Calculated properties

Within r2SCAN+U, NaCu2UBr8 in P-1 is found to have a mean Na Bader volume of 9.8 Å3, a mean Cu Bader volume of 14.6 Å3, a mean U Bader volume of 20.3 Å3 and a mean Br Bader volume of 39.4 Å3.